Formula & System & Theory & Remark & Result \\
\hline
a-In–Ga–Zn–O with cation ratio In:Ga:Zn = 1:3:6 & O atom (bonded to 1 In and 2 Zn; 3.17 Å from the defect) at interstitial H (charge -1; as a hydroxyl; nearest metals Zn at 2.6 Å, Zn at 2.7 Å, Zn at 2.9 Å, Ga at 3.0 Å and In at 3.2 Å) & DFT-r2SCAN & such values missed their lab check; a learned potential made the glass; it may ionize in a larger cell; metals trap two of the electrons, and in HSE06 such forms are almost never as stable as charge +1 & ¹⁷O quadrupolar coupling constant C_Q 4.62 MHz; quadrupolar asymmetry 0.40 \\
Hf(CH$_{3}$O)$_{3}$F + CH$_{3}$OH → Hf(CH$_{3}$O)$_{4}$ + HF (gas-phase protonolysis) & - & PBE0-D3(BJ)//ωB97X-D3(BJ) & the same calculation in ωB97M-V missed its lab check on transition metals' reaction enthalpies & Δ$_{r}$H(298 K) 47.2 kJ mol⁻¹ \\